An O atom (neighbours Zn at 1.90 Å (which has 4 O), Zn at 2.00 Å (4 O), Zn at 2.02 Å (5 O), Zn at 2.10 Å (4 O); 2.6 Å from the defect) at interstitial H (charge -1; as H on metal; nearest metals Zn at 1.7 Å, Zn at 1.7 Å, Zn at 2.4 Å, Zn at 2.5 Å and Zn at 3.0 Å) in amorphous InGaZnO4 (cooled at 270 K/ps) was studied in HSE06 ΔSCF on r2SCAN geometries (remark: not checked against measurements; a learned potential made the glass; usually not the lowest form at this charge; without the cell's charged background, about 0.2 eV higher per unit of positive charge), where its core-level O 1s binding-energy shift (relative to its element's mean in the defect-free film) equals -1.07 eV. An O atom (in CO; bonded to C) of reacted CO (turned into C2H3O (with CH3 from the slab, on Si)) on α-cristobalite SiO2(101) with 4.9 Si-CH3 per nm² (coverage 0.61 per nm²) was studied in PBEsol ΔSCF on r2SCAN+rVV10 geometries (remark: not checked against measurements; other products may be lower), where its core-level O 1s binding-energy shift (relative to O bonded to C in gaseous CO) equals -5.89 eV.